DFT results

With rev-vdW-DF2, we obtain for the band of the symmetric C-H stretch of CH3 bonded to Si (8 modes per cell) on α-cristobalite SiO2(101) with 4.9 Si-CH3 per nm² (computational cell 1.6 nm² in area) an average interatomic distance in the bonds that stretch of 1.102 Å.

With PBEsol, we obtain for the band of the symmetric Si-Cl stretch of Cl bonded to Si (mixed with the Ge-Si stretch of Si bonded to three Cl and Ge; skeletal bend at Si bonded to three Cl and Ge; one mode per cell) at the reacting site after the step SiCl2(g) + Cl* → SiCl3* (at a surface Ge atom next to Ge) on Cl/Si(001)-(2×1) (computational cell 2.4 nm² in area) (remark: the product may have lower forms) an average interatomic distance in the bonds that stretch of 2.041 Å.